Calculated properties

DFT-r2SCAN gives Sc8MgTi9B36 (R-3m) a modulus of rigidity of 232 GPa and a Young modulus of 516 GPa. r2SCAN+U gives Mn2FeCr3O8 (R-3m) a modulus of rigidity of 65 GPa and a Young modulus of 173 GPa. DFT-r2SCAN gives YPd5Te (P4/mmm) a modulus of rigidity of 35 GPa and a Young modulus of 96 GPa. DFT-r2SCAN predicts that UMg2Rh5 (I4/mmm) has a modulus of rigidity of 75 GPa and a Young modulus of 195 GPa. r2SCAN+U predicts that CoMn(PO4)2 (P21/m) has a modulus of rigidity of 48 GPa and a Young modulus of 116 GPa. DFT-r2SCAN gives TaPd2 (Immm) a modulus of rigidity of 78 GPa and a Young modulus of 210 GPa. DFT-r2SCAN predicts that GdPtZn2 (Cmcm) has a modulus of rigidity of 28 GPa and a Young modulus of 75 GPa. DFT-r2SCAN predicts that Pr3Pd4Ge4 (Immm) has a modulus of rigidity of 55 GPa and a Young modulus of 141 GPa.